Compound & System & Functional & Remark & Result \\
\hline
gas-phase reaction BH2Me → BHMe + H & - & r2SCAN-D4//PBE0-D3(BJ) & not checked against measurements & bond dissociation enthalpy at 298 K 415.0 kJ/mol \\
H-covered Si(001)-(2×1) with rebonded SB step edges, apart from the reacting sites & reaction Si3H8(g) → Si2H5* + SiH3* (dissociative adsorption) at two neighbouring rebonded atoms at a step's foot (bare Si and bare Si), surface cell area 4.73 nm² & r2SCAN+rVV10 & not checked against measurements & adsorption energy before reaction (negative if bound) -0.53 eV; reaction energy (from the separated reactants to the product) -2.81 eV \\